1. phosphorus-doped oxide (PSG) with 1 P per 8 Si (Si$_{32}$P$_4$O$_{74}$ cell), one Ne atom, at the migration bottleneck of one glass model, inside a ring with 6 Si and 6 O members, centred 2.25 Å from the nearest atom before gas insertion, tightest contact 2.46 Å from guest Ne to host O: PBE0-D3(BJ) on r2SCAN+rVV10 geometries (remark: not checked against measurements; the glass is a bond-switching model; the top is approximate, as no saddle converged) bottleneck energy of the easiest permeation path through the glass, relative to the permeant in vacuum 0.63 eV, migration barrier from the lowest-energy site to the highest saddle point on the most favorable path through the glass 0.70 eV
2. amorphous HfO$_2$ with 6.7 OH/nm², reaction C6H11O* + H* → C6H12O at a full inhibitor layer of 3-hexyne (bound by hexyne + H* → C6H11*; 2.5 per nm²), supercell area of 1.19 nm²: rev-vdW-DF2//r2SCAN+rVV10 (remark: r2SCAN+rVV10 missed its lab check on layers' densities and losses; one patch of a glass that a learned potential made) activation barrier 0.58 eV, reaction energy with products adsorbed 0.39 eV, reaction energy after desorption of the gaseous product 1.46 eV, desorption energy of the gaseous by-product 1.07 eV
3. bare Ag(111) surface, ordered monolayer of the thiol C2H6S (R-SH → RS* + ½ H2, R = ethyl): optB88-vdW on rev-vdW-DF2 geometries (remark: this kind of calculation missed its lab check; without the metal adatoms that real thiolates bind) molecular areal density of lowest energy per molecule (candidates 3.97, 4.63 and 5.56) 4.63 molecules/nm²
4. the reaction CH3C(CH)CH3* → CH3C(C)CH3* + H* on Mo(110): r2SCAN+rVV10//rev-vdW-DF2 (remark: the same calculation in rev-vdW-DF2 missed its lab check) energy barrier for the surface reaction from the adsorbed initial state 0.46 eV
5. a-In$_2$O$_3$, O atom (bonded to 3 In at 2.12 to 2.17 Å), sample 3, generated by quenching, no defect introduced: r2SCAN with semicore states (remark: such values missed their lab check; a learned potential made the glass) electric quadrupole coupling constant C_Q of the O-17 nucleus 4.06 MHz
6. OH⁻-mediated Si–O bond scission in the SiO$_2$ model cluster Si(OH)$_3$-OSi(OH)$_3$ in water, no further explicit waters, etchant at 1 mol/L, associative path: ωB97M-V/SMD//B3LYP-D4 (remark: this method missed its lab check; with so few waters the separated reactants lie too high, so the etchant seems too reactive) Gibbs free energy barrier at 25 °C (largest rise from the reactants or any preceding minimum) 38.5 kJ/mol, per-bond log10 TST rate (rate in s⁻¹) for 1 M etchant at T = 25 °C 6.1
7. amorphous In-Ga-Zn oxide (In:Ga:Zn = 2:1:1), In atom (with a share of the trapped electrons; neighbours O at 2.15, 2.19, 2.23, 2.36 and 2.64 Å; nearest metal In at 3.07 Å; 3.87 Å from the defect) at interstitial H (charge -1; as a hydroxyl; nearest metals Ga at 2.5 Å, Ga at 2.6 Å, In at 2.8 Å, Ga at 3.1 Å and Ga at 3.1 Å): LAK on r2SCAN geometries (remark: such values missed their lab check, which had only other elements; a learned potential made the glass; it may ionize in a larger cell; metals trap two of the electrons, and in HSE06 such forms are almost never as stable as charge +1; includes a lasting rearrangement of the glass; the sign means little, as η is near 1) ¹¹⁵In nuclear quadrupole coupling constant (C_Q) -217 MHz, asymmetry parameter η of the electric field gradient tensor 0.98
8. Σ51 (117)[1-10] symmetric tilt grain boundary in rock-salt TiN: PBEsol + Landauer transport (remark: the same calculation in r2SCAN missed its lab check on pure metals' clean boundaries) area-specific resistance 1.83 fΩ m², average electron reflection coefficient 67.9 %, Landauer conductance per unit area 0.3717 ×10¹⁵ S/m²
9. gas-phase dissociative electron attachment e⁻ + Cr(acac)2 → Cr(acac)⁻ + acac, acac: acetylacetonato: PBE0-D3(BJ)//ωB97X-D3(BJ) (remark: not checked against measurements) minimum energy thermochemically required for the reaction at 0 K 4.75 eV
10. monoclinic ZrO$_2$(-111), hydroxylated (4.5 bridging OH per nm²), MoCl5 adsorbed on a full inhibitor layer of butanethiol (bound by BuSH + OH* → C4H9S* + H2O; 3.0 per nm²), less one molecule per cell,, supercell area of 1.33 nm²: transition-state theory on rev-vdW-DF2//r2SCAN+rVV10 (remark: not checked against measurements; with estimated vibrations) Arrhenius E$_a$ for molecular desorption at 400 °C 1.92 eV, log10 of the rate constant for non-dissociative desorption in s⁻¹ at 250 °C -0.8, log10 of the rate constant for non-dissociative desorption in s⁻¹ at 400 °C 3.4, log10 of the rate constant for non-dissociative desorption in s⁻¹ at 550 °C 6.0
11. dissociation of adsorbed AlH$_2$(CH$_3$) into AlH(CH$_3$)* and H* on Al-terminated θ-CuAl$_2$(001): RPBE//rev-vdW-DF2 (remark: this method puts whole depositions too far uphill) surface reaction energy ΔE, each adsorbate in its own cell 0.15 eV
12. hydrogen interstitial defect in a-In-Ga-O, In/Ga = 1/1, +1 charge state, OH with O bonded to Ga (1.89 Å) and In×2 (2.16/2.61 Å), d(H···O) = 1.44 Å to the next O: r2SCAN (remark: a learned potential made the glass; this method's wavenumbers just missed their lab check) harmonic O-H stretching frequency 2301 cm-1, d(O–H) 1.040 Å, Bader net charge on hydrogen 0.64 e
13. gas-phase reaction AlMe2(OSiH3) → AlMe2 + OSiH3: ωB97M-V//PBE0-D3(BJ) (remark: not checked against measurements) reaction enthalpy for bond cleavage at 298 K 576.8 kJ/mol, reaction free energy at 298 K and 1 bar 537 kJ/mol, reaction free energy at 500 K and 1 bar 506 kJ/mol, reaction free energy at 700 K and 1 bar 476 kJ/mol
14. amorphous InGaZnO4, Ga atom (with a share of the trapped electrons; neighbours O at 1.86, 1.90 and 1.94 Å; nearest metal Ga at 2.46 Å; 5.19 Å from the defect) at an O vacancy holding one H (charge -1; as H on metal; the missing O was bonded to 2 In and 2 Zn; nearest metals In at 2.0 Å, Zn at 2.0 Å, In at 2.5 Å, Zn at 2.8 Å and Ga at 3.6 Å): r2SCAN ΔSCF (remark: not checked against measurements; a learned potential made the glass; it may ionize in a larger cell; metals trap two of the electrons, and in HSE06 such forms are almost never as stable as charge +1; without the cell's charged background, about 0.2 eV higher per unit of positive charge) ΔBE(Ga 2p) relative to the Ga mean in the defect-free film -0.81 eV
15. amorphous multicomponent oxide with In, Ga and Zn cations in a mole ratio of 5:1:3, O atom (bonded to 3 In and 1 Zn; 3.12 Å from the defect) at an O vacancy holding two H (charge +2; as one H on metal and a hydroxyl; the missing O was bonded to 3 In and 1 Zn; nearest metals In at 2.0 Å, In at 2.5 Å, In at 2.6 Å, Zn at 2.6 Å and In at 3.6 Å): LAK on r2SCAN geometries (remark: such values missed their lab check; a learned potential made the glass) electric quadrupole coupling constant C_Q of the O-17 nucleus -1.24 MHz
16. c-Si, substitutional Tc atom (Tc$_{\mathrm{Si}}$), q = -1: r2SCAN (remark: such values missed their lab check; one k-point can split like atoms by about 0.3 eV; the frozen core may make Si's shifts 10 to 20% too large) initial-state contribution to the Si 2p XPS binding-energy shift from the pristine crystal, averaged over 4 atoms 2.3 Å from the defect centre -0.81 eV, initial-state contribution to the Si 2p XPS binding-energy shift from the pristine crystal, averaged over 11 atoms 3.8 Å from the defect centre -0.34 eV
17. Cu2O [Pn-3m], Ge on Cu's site, with the pure elements as reservoirs: rev-vdW-DF2 with HSE06 band edges (remark: not checked against measurements) defect formation energy E^f for a mid-gap Fermi level 0.53 eV, preferred defect charge q with the electron chemical potential at mid-gap 1 e
18. gas-phase reaction WO2(OtBu)2 → WO2(OH)(OtBu) + Me2C=CH2: PBE0-D3(BJ) (remark: not checked against measurements) molar enthalpy of reaction, Δ_rH_m, at 298 K 83.5 kJ/mol, ΔS(298 K, 1 bar) for the reaction 197 J/(mol K)
19. Li$_2$PdH$_2$ [I4/mmm], geometry optimized at the r²SCAN level: PBEsol + Boltzmann transport with a constant relaxation time (remark: the same calculation in r2SCAN missed its lab check on Hall coefficients for a constant mean free path; so anisotropic that a polycrystal's value can lie far from the mean) low-field Hall coefficient R$_0$ for H ∥ a at T = 295 K -3.67 ×10⁻¹⁰ m³/C, weak-field ordinary Hall constant at 295 K for a c-axis field (positive if hole-like) -6.53 ×10⁻¹⁰ m³/C, 295 K ordinary Hall coeff. (low field, avg. over directions, − for electrons, + for holes) -4.63 ×10⁻¹⁰ m³/C
20. yttrium-doped wurtzite Al$_{0.67}$Sc$_{0.33}$N (16.7% of cation sites), (0001) film, ε$_{xx}$ = ε$_{yy}$ = 0%, single SQS cell (Al$_{24}$Sc$_{16}$Y$_8$N$_{48}$), single ferroelectric domain: r2SCAN+rVV10 e33 (clamped-ion) -0.46 C/m2, ionic contribution to the piezoelectric coefficient e33 3.40 C/m2, frozen-ion elastic constant C33 323 GPa
21. perovskite SrTiO3, (001) film at +1% biaxial strain, space group Ima2: r2SCAN+rVV10 (remark: not checked against measurements) ⟨Sr–X⟩ bond length 2.748 Å, minimum bond length around Sr 2.635 Å, effective number of nearest neighbors around Sr 11.5, maximum displacement d$_{max}$ of Sr from its ideal site 0.09 Å, ⟨Ti–X⟩ bond length 1.947 Å, minimum bond length around Ti 1.888 Å
22. gaseous Ta(SiMe3)Cl4, name: tetrachloro(trimethylsilyl)tantalum: ωB97M-V//ωB97X-D3(BJ) Ta 5d character of the vertically ionized orbital 33 %, Si 3p character of the vertically ionized orbital 26 %, Cl 3p character of the vertically ionized orbital 14 %, C 2p character of the vertically ionized orbital 10 %, Ta 6s character of the vertically ionized orbital 6 %, H 1s character of the vertically ionized orbital 5 %
23. gas-phase dissociative electron attachment e⁻ + ZnEt2(OMe2) → ZnEt(OMe2) + C2H5⁻: ωB97M-V//ωB97X-D3(BJ) (remark: not checked against measurements) minimum energy thermochemically required for the reaction at 0 K 3.17 eV
24. wurtzite BeO, B dopant on a Be site (B$_{\mathrm{Be}}$), net charge -1, off-centre B in the optimised geometry: HSE06 smallest eigenvalue of the on-site force-constant matrix of B 23.7 eV/Å², intermediate principal on-site spring constant k$_{mid}$ of boron 27.6 eV/Å², B self-force constant along the stiffest principal axis 32.1 eV/Å²
25. amorphous In-Ga-Zn oxide (In:Ga:Zn = 3:2:1), In atom (with a share of the trapped electrons; neighbours O at 2.04, 2.18, 2.19 and 2.50 Å; nearest metal Ga at 2.94 Å; 4.62 Å from the defect) at an O vacancy holding one H (charge -1; as H on metal; the missing O was bonded to 2 In and 2 Ga; nearest metals In at 2.0 Å, In at 2.3 Å, Ga at 2.3 Å, Ga at 2.3 Å and In at 2.9 Å): HSE06 on r2SCAN geometries (remark: such values missed their lab check, which had only other elements; a learned potential made the glass; it may ionize in a larger cell; metals trap two of the electrons, and in HSE06 such forms are almost never as stable as charge +1) ¹¹⁵In nuclear quadrupole coupling constant (C_Q) 279 MHz, asymmetry parameter η of the electric field gradient tensor 0.40
26. polar orthorhombic (Pca21) Hf0.5Zr0.5O2 with Sc on 6.25% of the cation sites and compensating vacancies on 1.56% of the O sites, (001) film at +3% biaxial strain, one quasi-random Hf15Zr15Sc2O63 cell: PBEsol (remark: not checked against measurements) cell length a 5.390 Å, lattice constant b 5.185 Å, unit-cell parameter c 4.982 Å
27. gaseous Ru(CO)2(PH3), name: dicarbonyl(phosphine)ruthenium: r2SCAN-D4//ωB97X-D3(BJ) triplet energy relative to the singlet (without ZPE) 0.29 eV
28. AlH$_2$(N(CH$_3$)$_3$)* → AlH(N(CH$_3$)$_3$)* + H* on Cu(111): optB88-vdW//rev-vdW-DF2 (remark: this method puts whole depositions too far uphill) surface reaction energy ΔE, each adsorbate in its own cell 0.03 eV
29. deprotonation of [Hf(HPO$_4$)(OH)$_2$(H$_2$O)$_3$] to [Hf(HPO$_4$)(OH)$_3$(H$_2$O)$_2$]⁻ and H⁺ in aqueous solution, ligand, in any protonation state: phosphate: ωB97M-V/SMD//B3LYP-D4 with no outer waters and a literature proton hydration energy (remark: this method missed its lab check; the method's mean absolute error on like measurements is 4.1 log units) pKa value at 25 °C 1.7, standard reaction Gibbs energy at 25 °C 9.9 kJ/mol
30. gas-phase reaction MgCl(OEt) → MgCl + OEt: r2SCAN-D4//PBE0-D3(BJ) (remark: not checked against measurements) reaction enthalpy for bond cleavage at 298 K 363.6 kJ/mol
31. asymmetric 51.7° grain boundary (6 -8 5)/(2 0 -1) (Σ25) in fcc Ir: PBEsol + SOC + Landauer transport (remark: the same calculation in r2SCAN missed its lab check) area-specific resistance 0.629 fΩ m², R̄ (incident from (6 -8 5) grain) 53.3 %, R̄ (incident from (2 0 -1) grain) 55.7 %, Landauer conductance per unit area 0.8668 ×10¹⁵ S/m²
32. adsorbed acetylacetonate decomposing to CH$_3$C(O)CHC(CH$_2$)O* + H* on an Ni/Si-terminated NiSi(111) slab, acac: acetylacetonate: harmonic transition-state theory on r2SCAN+rVV10//rev-vdW-DF2 (remark: the same calculation in rev-vdW-DF2 missed its lab check on barriers) log10(k$_f$/s⁻¹) at 200 °C 5.3, log10(k$_f$/s⁻¹) at 300 °C 6.6, log10(k$_f$/s⁻¹) at 400 °C 7.4, base-10 logarithm of the per-site reverse rate constant in s⁻¹ at 300 °C and unit coverages 3.3